DFT results

Crystal & Case & Method & Remark & Average bond length for the stretching mode [Å] \\
\hline
(101)-oriented alpha-cristobalite SiO$_{2}$ with 4.9 Q3 Si-OH surface sites per nm² & band of the antisymmetric Si-O stretch of O bonded to two Si (one mode per cell) at the reacting site after the step O-H* + Si(nPr)(OMe)3 → O-Si(OMe)3* + C3H8, 1.6 nm² cell & rev-vdW-DF2 & the product may have lower forms & 1.625 \\